When the point defect Se(Cl) (site 2 of 3) in Cl5 In1 La4 (P-1) (1 in 20) is calculated with r2SCAN, the density of states within about 0.4 eV of the Fermi level is 0.469 states/eV per atom.

We ran LDA on Ag1 Sc6 Te2 (P-62m) and found that its density of states within about 0.4 eV of the Fermi level is 1.163 states/eV per atom.